DFT results

Q: What does BEEF-vdW give for Al₅As₂P₃ [Cm, #8]?
A: The volume is 21.9 Å³/atom.

Q: What does r2SCAN give for CuGaNi₂ [P4/mmm, #123] (under +4.5% shear between [110] and [001])?
A: The lowest zone-center optical phonon frequency (negative if imaginary) is 158.1 cm^-1.

Q: What does HSE06 give for Ga₂InN₄Sc [R3̄m, #166] ((0001) biaxial strain, ε = +1.2%)?
A: The computed band gap is 2.53 eV.

Task: estimate the PET-MAD-S 1.6 (machine-learned potential) result for F₆K₂S [Fm3̄m, #225].
Answer: bulk elastic modulus 23 GPa

Q: What does HSE06 give for GaAlBAs3 [P3m1] (at 2.5 GPa)?
A: The computed direct gap E_g,dir is 1.137 eV.

Q: What does MACE-MPA-0 (machine-learned potential) give for CuHg₂InSe₄ [Cm, #8]?
A: The lowest zone-center optical phonon frequency (negative if imaginary) is 19.64 cm^-1.

Q: What does MS1 give for rubidium auride [P6̄m2, #187] (at the lattice parameters of CsAu)?
A: The computed band gap is 2.25 eV.

Q: What does r2SCAN+SOC give for SrRhGe3 [I4mm]?
A: The near-Fermi-level density of states (DOS, window half-width ≈ 0.2 eV) is 0.343 states/eV per atom.